ωB97M-V/C-PCM//B3LYP-D4 run on aq. reaction producing H₂O + Ge(GeH₃)₂(OGeH₃)₂ from H₂O₂ + Ge(GeH₃)₃(OGeH₃), 1 M undissociated species in pure water, implicit solvent only (remark: checked against only a few measurements) finished: Gibbs free energy of reaction at 25 °C = -361.8 kJ/mol